SrSm3C (Pm-3m, cubic) by DFT (r2SCAN) (remark: 4f moments left out; the magnetic order is undecided) → maximum local magnetic moment 0.05 Bohr magnetons, saturation magnetization 0.04 T, absolute spin polarisation at the Fermi level 23 %
lithium orthovanadate (Li3VO4) (Cmcm, orthorhombic) by r2SCAN+U → formation enthalpy -2.49 eV atom⁻¹
YNb2Si2 (I4/mmm, tetragonal) by DFT (r2SCAN) → cell volume per atom 18.8 Å³/atom
Cs5AuSn4 (Cc) by DFT (r2SCAN) → mass per unit volume 4.20 g cm⁻³, decomposition energy ΔEd (compound minus competing phases) 46 meV per atom, cohesion energy 2.35 eV atom⁻¹
KCdP7 (P321) by DFT (r2SCAN) → cell volume per atom 27.5 Å³/atom
ZrFe4Zn4Al4 (I4/mmm, tetragonal) by DFT (r2SCAN) → mass per unit volume 6.19 g cm⁻³, decomposition energy ΔEd (compound minus competing phases) 75 meV per atom, cohesion energy 3.64 eV atom⁻¹, N(EF) 0.43 per eV per atom
Ta3TeI7 (P3m1, trigonal) by vdW-DF-cx → mass per unit volume 7.57 g cm⁻³, decomposition energy ΔEd (compound minus competing phases) -35 meV per atom
CePd6Sb (Fm-3m) by DFT (r2SCAN) → formation enthalpy -0.57 eV atom⁻¹